DFT results

The (010) surface of mullite-type Ga2Fe2Bi2O9 (outermost layer Bi, subsurface 2 O and Ga, from the bulk band edges) was studied in HSE06, where its ionization energy equals 6.3 eV.
The (110) surface of KSb4F13 (space group I-4) (ending in half a plane of K over F, from the bulk band edges) was studied in r2SCAN, where its ionization energy equals 7.5 eV.
The (1-10) surface of kermesite (Sb2OS2) (space group P-1) (ending in S over half a plane of Sb, SbO and S, from the bulk band edges) was studied in HSE06, where its ionization energy equals 6.2 eV.
Within HSE06, the (001) surface of CuNd2KS4 (space group Cmcm) (outermost layer S, subsurface Nd, from the bulk band edges) (remark: 4f levels left out) is found to have an ionization energy of 5.7 eV.
Within HSE06, the (010) surface of Ca2FeSbO6 (space group P21/c) (ending in 2 O over Ca, from the bulk band edges) is found to have an ionization energy of 7.4 eV.
The (011) surface of NaGe3P3 (space group Pmc2_1) (outermost layer Na, subsurface P, from the bulk band edges) was studied in HSE06, where its ionization energy equals 4.9 eV.
The (10-11) surface of SrBaTeSe (space group R3m) (outermost layer a half-occupied layer of Te, subsurface Ba, from the bulk band edges) was studied in r2SCAN+rVV10, where its ionization energy equals 5.0 eV.
The (111) surface of Mg2Ge3O8 (space group C2/m) (ending in O over GeO, from the bulk band edges) was studied in HSE06, where its ionization energy equals 8.8 eV.
Within HSE06, the (010) surface of Y2Se2S (space group Immm) (outermost layer Y2Se2S, subsurface Y2Se2S, from the bulk band edges) is found to have an ionization energy of 5.8 eV.
Within r2SCAN, the (111) surface of Sr3CaCu4O8 (space group Pmmm) (ending in half a plane of SrO over CuO, SrO, CuO and CaO, from the bulk band edges) is found to have an ionization energy of 4.4 eV.
Within r2SCAN, the (100) surface of HfGe2O6 (space group C2/c) (outermost layer O, subsurface Hf, from the bulk band edges) is found to have an ionization energy of 8.2 eV.
The (11-20) surface of nickel(II) stannate (space group R3c) (outermost layer O, subsurface 2 O, from the bulk band edges) was studied in r2SCAN+U, where its ionization energy equals 7.6 eV.
Within HSE06, the (010) surface of magnesium gallium sulfide (space group C2/c) (outermost layer MgS2, subsurface Ga2S2, from the bulk band edges) is found to have an ionization energy of 6.6 eV.
The (110) surface of SiB3 (space group Imma) (ending in half a plane of B over Si and 2 B, from the bulk band edges) was studied in HSE06, where its ionization energy equals 5.6 eV.
The (100) surface of ordered CdTe0.75S0.25 (space group Pmn2_1) (outermost layer Cd, subsurface 2 Te, from the bulk band edges) was studied in r2SCAN+rVV10, where its ionization energy equals 5.6 eV.
The (021) surface of CoPt3O6 (space group Cmmm) (ending in 2 O over O, from the bulk band edges) was studied in HSE06, where its ionization energy equals 5.9 eV.